Computed values

Crystal & Symmetry & Case & Functional & Remark & Ionization potential [eV] \\
\hline
AuBr4Tl & C2/m & free-standing 2D crystal, 3 layers & r²SCAN & - & 6.91 \\
Cs2I6Th & - & (111) surface slab, about 14 Å thick (on the ordered crystal's own axes), with Cl for the outermost I & r²SCAN & - & 5.82 \\
AsGaIn4P4(100) surface & I-4m2 & 6.2 Å film & HISS+SOC & - & 5.62 \\
F6MoZn(11-20) surface & R-3 & 10.4 Å film & r²SCAN & - & 6.16 \\
Nb2O11W2 & R-3m & free-standing 2D crystal, 1 layer & r2SCAN+D3(BJ) & - & 9.31 \\
Y2CN2O2 & P-3m1 & (11-20) surface, 9.2 Å film & optB86b-vdW & - & 4.76 \\
BeCdSSe & P3m1 & (11-20) surface, 9.5 Å film & PBEsol & - & 5.44 \\
Cl3KMn(101) surface & P4/mbm & 8.1 Å film & r²SCAN & not the ground state & 6.87 \\
CdSe2Zn(11-20) surface & R3m & 6.2 Å film & r²SCAN & - & 5.93 \\
BiInS & - & point defect Te(S) in a sheet, 1 in 12 & PBEsol & - & 4.75 \\
BeCd2SeTe2(100) surface & I-4m2 & 10.6 Å film & r2SCAN+D3(BJ) & - & 5.36 \\
VNbO4 & C2/m & (110) surface, 7.3 Å film & HSE06 & - & 6.24 \\
GeHfNi(110) surface & F-43m & 8.2 Å film & vdW-DF3-opt2 & - & 4.33 \\
Sb2Te3 & - & free-standing 2D crystal & r²SCAN & - & 5.13 \\
BrSbSr2 & - & (001) surface slab, about 10 Å thick ({100} on the underlying cubic axes) & WC & - & 3.78 \\
AsGa2InN2(11-20) surface & P3m1 & 7.1 Å film & optB88-vdW & - & 5.07 \\